DFT results

When the reaction Si-O + H2 → Si-H + H-O of one molecule with one Si-O bond in glassy La₂Si₂O₇ (d(Si–O) = 1.61 Å, chosen as typical, attacked SiO_4 site, leaving O coordinated by 1 Si and 2 La (100°, 143° to the bond), molecule beside the bond, unreacted) is calculated with r²SCAN+rVV10 (remark: a learned potential made the glass), the attacked-Si Bader charge is 3.22 e, the Bader charge of the leaving oxygen is -1.53 e, the QTAIM charge of the molecule's attacking H atom is -0.07 e and the transferred-H Bader charge is 0.05 e.

We ran r²SCAN+rVV10 on the reaction F* + H* → HF(g) (recombinative desorption) at two neighbouring top atoms (Ge-F and Sn-H) on H-terminated Ge(111) except at the reaction site (cell cross-section 1.25 nm² parallel to the surface) and found that its zero-point energy difference between transition state and initial state is -0.07 eV and its change in zero-point energy on reaction to the separated products is 0.01 eV.

We ran ωB97M-V/SMD//B3LYP-D4 on the third transition state in the aqueous cleavage of the Si-N bond of Si(NHSiH3)(NH2)2-NHSiH3 (a cluster model of silicon nitride) by H3PO4 with H3O⁺ (3 further explicit waters, etchant at 1 mol/L, its parts already together, associative path; at this point: H transfer) and found that its WBI of the Si–N bond to the leaving group is 0.43, its IAO net charge q(Si) of the central atom is 1.75 e and its IAO charge on the leaving N is -0.92 e.

We ran transition-state theory with Eckart tunneling on PW6B95-D3(BJ)//ωB97X-D3(BJ) on the gas-phase ligand exchange Sn(N(CH3)2)4 + Si2H6 → SnH(N(CH3)2)3 + CH3N(CH3)SiH2SiH3 (remark: not checked against measurements) and found that its log10 of the high-pressure-limit rate constant (cm³ molecule⁻¹ s⁻¹) at 100 °C is -19.2, its log10 of the high-pressure-limit rate constant (cm³ molecule⁻¹ s⁻¹) at 200 °C is -18.3, its log10 of the high-pressure-limit rate constant (cm³ molecule⁻¹ s⁻¹) at 300 °C is -17.7 and its log10 of the high-pressure-limit rate constant (cm³ molecule⁻¹ s⁻¹) at 400 °C is -17.3.